First-principles data

LAK on r²SCAN geometries run on InGaZnO4 (amorphous), O atom (neighbours Zn at 1.92 Å (which has 4 O), In at 2.06 Å (5 O), In at 2.18 Å (6 O); 2.48 Å from the defect) at interstitial H (charge 0; as H on metal; nearest metals Zn at 1.7 Å, Zn at 1.8 Å, In at 2.4 Å, Zn at 2.5 Å and In at 3.2 Å) (remark: a learned potential made the glass; this form is never the stable one in HSE06) finished: A_iso(¹⁷O) = -24.1 MHz, ¹⁷O hyperfine coupling Axx (smallest-magnitude principal value) = -5.9 MHz, oxygen-17 principal hyperfine parameter A of intermediate magnitude = -6.5 MHz, largest-magnitude principal component of the oxygen-17 hyperfine interaction = -60.0 MHz
HSE06 (relaxed in HSE06) run on H interstitial in amorphous In-Zn-O (In:Zn = 1:3), model 1 (153 atoms/cell), Fermi level at EC, reservoir ½H2 (remark: a learned potential made the glass; not checked against measurements) finished: formation energy at the most stable site in charge state +1 = -1.18 eV, E_form at the most stable site (q = -1, hydride only for q = -1) = 1.05 eV
rev-vdW-DF2 on r²SCAN+rVV10 geometries run on H-containing amorphous SiOCN (11 at.% H, simulated as Si40O40N18C10H14), one triplet O2 molecule, at one cell's bottleneck, in a ring of 9 Si, 2 C, 4 N and 3 O atoms, centred 1.97 Å from the nearest atom of the undisturbed glass, closest contact O to H 2.37 Å (remark: not checked against measurements; the glass is a bond-switching model; the search can miss sites where the gas takes an electron or reacts) finished: overall permeation barrier along the optimal minimum-energy path (MEP) through the glass, referenced to the isolated gas species = 0.87 eV, percolation barrier for diffusion through the glass, measured from the deepest site = 1.17 eV
PBE0-D3(BJ)/SMD//B3LYP-D4 with 12 explicit outer waters run on the aqueous equilibrium [As(OH)3] + H3PO4 ⇌ [As(H2PO4)(OH)2] + H2O, ligand, in any protonation state: phosphate (remark: not checked against measurements, and ωB97M-V/SMD's mean absolute error on binding constants is 1.8 log units; a structure keeps a stray imaginary mode) finished: log K at 25 °C = -4.2
LAK + Landauer transport run on Mo-terminated A15 Mo3Si(001) / 7 O atoms per nm² / Mo2Si-terminated A15 Mo3Si(001) junction, stack given from the bottom upwards, close-packed rows aligned (remark: the same calculation in r2SCAN missed its lab check on sharp joins of pure metals; an idealized interface; may not be converged) finished: ASR (area-specific resistance) = 1.52 fΩ m², electron reflection coefficient R (mean) = 55.4 %, Landauer conductance divided by cross-sectional area = 0.3649 ×10¹⁵ S/m²
r²SCAN+rVV10 run on 5-atom Sb nucleus on a Mo(110) substrate, energetically preferred flat adsorption geometry finished: shortest intracluster Sb–Sb distance = 3.11 Å, shortest interatomic distance to Mo in the surface = 2.67 Å, Bader net charge on the supported cluster (positive = electron-deficient) = -1.30 e, net Hirshfeld spin moment of the cluster = 0.0 Bohr magnetons, E_adh, frozen free-cluster reference (positive = bound) = 18.15 eV
DFT (PBEsol) run on Al3V (I4/mmm), Cl on Al's site, the 2b Al site, D022 structure (remark: not checked against measurements; it's magnetic in only some functionals) finished: E_f − E_f,min for Cl sites, Al-rich limit bounded by zero native defect formation energy = 2.30 eV, E_f − E_f,min for Cl sites, V-rich limit bounded by zero native defect formation energy = 0.00 eV, defect formation energy relative to the lowest-energy Cl site, with chemical potentials halfway between their extremes = 0.80 eV
r²SCAN-D4//ωB97X-D3(BJ) run on process e⁻ + Co(CO)(NO)(PF3) → Co(CO)(PF3)⁻ + NO (DEA, gas phase) (remark: not checked against measurements; a ground state's spin is unsure) finished: thermodynamic threshold (T = 0 K) = 1.48 eV
B2GP-PLYP-D3(BJ)//ωB97X-D3(BJ) run on gas-phase dissociative ionization e⁻ + Ni(PMe3) → Ni + PMe3⁺ + 2 e⁻ (remark: not checked against measurements; the double hybrid and the other functionals disagree; a ground state's spin is unsure) finished: thermodynamic threshold (T = 0 K) = 10.03 eV
transition-state theory on optB88-vdW//r²SCAN+rVV10 run on amorphous Si3N4 with 4.3 NH2 and 4.3 NH per nm², reaction Ru(chd)(CO)3 → RuC9H8O3(NH2)* (in which the surface's Si-N bond parts, with what it took from the surface in brackets; Ru(chd)(CO)3 = tricarbonyl(1,3-cyclohexadiene)ruthenium) at a full inhibitor layer of acetylacetone (enol) (bound by Hacac + NH2* → C5H7O2* + NH3; 3.4 per nm²), less one molecule per cell,, 1.16 nm² cell, gas at 10 Pa (remark: not checked against measurements; a lower path may exist; its edge-sharing tetrahedra may be unusually reactive; one patch of a glass that a learned potential made; the product can fall back, so it assumes a further step that takes 1 s; the slab has a lower form; with estimated vibrations) finished: log₁₀ of the net reaction rate per surface site (s⁻¹) at 150 °C, side reactions ignored = -18.2, log₁₀ of the net reaction rate per surface site (s⁻¹) at 250 °C, side reactions ignored = -17.8, log₁₀ of the net reaction rate per surface site (s⁻¹) at 350 °C, side reactions ignored = -17.5
B3LYP-D4/C-PCM run on aqueous cleavage of the Si-O bond of Si(CH2SiH3)(OH)2-OSiH3 (a cluster model of a low-k film or a silane's monolayer) by F⁻, with 3 extra explicit water molecules and 1 M etchant, via an associative route (remark: this method missed its lab check) finished: Gibbs energy change at 25 °C on going from the structure at the foot of the ωB97M-V barrier to the one at its top = 80.4 kJ mol⁻¹
HSE06 on r²SCAN geometries run on indium gallium oxide (amorphous, 1 In per 2 Ga), O atom (bonded to 1 In and 2 Ga; 3.27 Å from the defect) at interstitial H (charge +1; as a hydroxyl; nearest metals Ga at 2.5 Å, Ga at 2.5 Å, Ga at 2.7 Å, Ga at 3.3 Å and Ga at 3.5 Å) (remark: such values missed their lab check; a learned potential made the glass) finished: ¹⁷O quadrupolar coupling constant C_Q = 5.21 MHz
optB88-vdW//rev-vdW-DF2 run on the reaction cyclo[C(CH3)(SiH3)CHCHCHCH]* → (MeCp)* + SiH3* on Si-terminated PtSi(011) (axes b < a < c) (remark: the same calculation in rev-vdW-DF2 missed its lab check) finished: barrier height from the adsorbed reactant to the transition state = 1.28 eV, transition-state energy referenced to the vapor-phase reactant = -0.52 eV
LAK on r²SCAN geometries run on amorphous 5:1:6 indium-gallium-zinc oxide, In atom (neighbours O at 2.10, 2.12, 2.20, 2.35, 2.37 and 2.39 Å; nearest metal Zn at 3.06 Å; 5.04 Å from the defect) at interstitial H (charge 0; as H on metal; nearest metals Zn at 1.7 Å, Zn at 1.8 Å, Ga at 2.9 Å, In at 3.0 Å and Zn at 3.1 Å) (remark: a learned potential made the glass; the structure isn't a minimum in HSE06; the isotropic part lacks core polarization; this form is never the stable one in HSE06) finished: ¹¹⁵In isotropic hyperfine coupling constant = -46.6 MHz, ¹¹⁵In hyperfine coupling tensor principal component (smallest in magnitude) = -45.1 MHz, intermediate-magnitude principal value of the ¹¹⁵In hyperfine tensor = -47.0 MHz, largest-magnitude principal value of the ¹¹⁵In hyperfine tensor = -47.7 MHz
DFT-LDA run on Zn/V co-substituted wurtzite AlN with cation-site fractions of 8.33% Zn and 4.17% V, relaxed lattice parameters and positions (zero stress), one Al42Zn4V2N48 SQS, no configurational averaging finished: c-axis longitudinal acoustic velocity with piezoelectric stiffening = 10.14 km s⁻¹
r²SCAN+rVV10//rev-vdW-DF2 run on breakdown of CH2C(O)CHC(CH2)O already adsorbed on nickel (111) into CH2C(CH)O* and CH2CO* (remark: the same calculation in rev-vdW-DF2 missed its lab check) finished: barrier height from the adsorbed reactant to the transition state = 1.24 eV
DD-RSH-CAM run on h-boron nitride (P63/mmc), As_i (remark: a lower state may be missing; this method missed its lab check) finished: (-/0) CTL above the VBM = 3.93 eV, (-/0) CTL below the CBM = 2.80 eV, (2-/-) CTL above the VBM = 5.82 eV, (2-/-) CTL below the CBM = 0.91 eV
r2SCAN meta-GGA run on fcc Au(111) / fcc Cu(111) interface, stacking from bottom to top, 3:4 coincidence cell, strain ≤ 0.1%, close-packed rows rotated by 30° from one crystal to the next (remark: an idealized interface) finished: interface distance d_int between the bottom Au and top Cu slabs = 2.33 Å, Au–Cu distance of closest approach at the interface with Cu on top of Au = 2.51 Å
rev-vdW-DF2//r²SCAN+rVV10 run on chlorine-terminated Si(001)-2×1 surface, reaction GeCl2(g) + Cl* → GeCl3* (insertion in a surface bond) at a surface Si atom, in-plane supercell area of 2.36 nm² (remark: not checked against measurements) finished: activation energy from the adsorbed state = 0.87 eV, energy of the transition state with respect to the infinitely separated reactants = 0.56 eV, reverse barrier height = 0.66 eV, effective barrier (largest climb from any state to a later one along the reaction path) = 0.87 eV
ωB97M-V//ωB97X-D3(BJ) run on gas-phase dissociation SiH3(OSiMe3)⁺ → SiH3 + OSiMe3⁺ (rearranged) (remark: not checked against measurements) finished: ΔE_diss(0 K) = 2.12 eV
PBE0-D3(BJ)//ωB97X-D3(BJ) run on gas-phase dissociative ionization e⁻ + SeCl(NMe2) → Se(NMe2)⁺ + Cl + 2 e⁻ (remark: not checked against measurements) finished: thermodynamic threshold (T = 0 K) = 10.37 eV
r²SCAN+rVV10 run on clean (0001) facet of Ru, tricarbonyl(2,3-dimethylbutadiene)ruthenium adsorbed, A = 1.01 nm² per cell finished: E_ads of the molecule (negative = bound) = -4.14 eV
PBEsol ΔSCF on r²SCAN geometries run on bixbyite scandium oxide, H_i-F_O, charge 0, atom: F with 4 Sc at 2.16 to 2.47 Å and 5 O at 2.68 to 2.76 Å, part of the defect (remark: such values missed their lab check, which had only other elements) finished: ΔEB(F 1s) relative to F_O (q = +1) = -0.50 eV
PBEsol at r²SCAN's lattice run on rhombohedral lanthanum aluminate (R-3c), V_La-N_O, charge +2, C1 symmetry, local vibrational mode: the 2nd highest of 3 found about its light atoms, an asymmetric O-N-O stretch (remark: its lab check passed, but had no case like this; the structure may be metastable in r2SCAN; further local modes may be missing) finished: ω_harm = 1082 1/cm
ωB97M-V//ωB97X-D3(BJ) run on gas-phase elimination of atomic fluorine from TaFCl3⁺ yielding TaCl3⁺ (remark: not checked against measurements) finished: ΔE_diss(0 K) = 6.16 eV
transition-state theory on rev-vdW-DF2//r²SCAN+rVV10 run on clean (111) facet of Pt, reaction Ru(tmm)(CO)3 → Ru(tmm)(CO)2* + CO* (Ru(tmm)(CO)3 = tricarbonyl(trimethylenemethane)ruthenium) at a full inhibitor layer of butanethiol (bound by BuSH → C4H9S* + ½ H2; 5.4 per nm²), less one molecule per cell,, 1.67 nm² surface unit cell, gas-phase pressure of 10 Pa (remark: not checked against measurements; a higher saddle may lie on the way; from a constrained structure, not a true saddle; with estimated vibrations) finished: base-10 logarithm of the unimolecular rate constant from the adsorbed state in s⁻¹ at 250 °C = 4.2
DD-PBE0 on HSE06 geometries run on monoclinic hafnium oxide, V_O-In_Hf, charge 0, spin 1/2, on the O site with 3 Hf at a mean 2.08 Å, about C1 symmetry, nucleus: In with 5 O at 2.12 to 2.32 Å, part of the defect and with the most spin (remark: this charge is never the stable one; the isotropic part lacks core polarization) finished: Fermi contact hyperfine parameter a of ¹¹⁵In = 2920 MHz, ¹¹⁵In dipolar hyperfine coupling T (A∥ = A_iso + 2T) = 72.3 MHz
r²SCAN-D4//ωB97X-D3(BJ) run on gas-phase GaCl(NH2)2 fragmenting into Ga(NH2)2 and atomic chlorine (remark: not checked against measurements) finished: bond dissociation energy (BDE) at 0 K = 4.50 eV
CCSD(T)//PBE0-D3(BJ) run on gas-phase reaction SeH(iPr) → SeH2 + propene (remark: not checked against measurements) finished: reaction enthalpy at 298 K = 81.3 kJ mol⁻¹
r²SCAN+rVV10//rev-vdW-DF2 run on surface dissociation step CH3CCC(CH3)O* + * → CH3CCCCH3* + O* on Al/Ni-terminated NiAl(110) (remark: not checked against measurements) finished: energy change of the surface reaction, each species adsorbed on its own = -0.34 eV
r²SCAN+rVV10 run on SrTiO3(001) (tetragonal phase, TiO2 termination, no adsorbates), etch step NF3(g) → F (on 1 Ti) + NF2 (on 1 Ti), where the NF2 is held only through its F, with no bond from its N to the surface (NF3 breaking its N-F bond), surface area of 1.21 nm² per cell finished: F-N separation at the saddle point (bond broken in the reaction) = 1.75 Å, lower-bound estimate of the imaginary harmonic frequency at the transition state = 530 1/cm
rev-vdW-DF2 run on Ru in place of one Sc atom 4.8 Å below the Sc-terminated ScSi(010) surface, axes c < a < b (remark: this method missed its lab check on pure metals; run without spin, though it may be magnetic) finished: substitutional formation energy E_form (Ru supplied by solid ruthenium, Sc removed to solid scandium) = 1.77 eV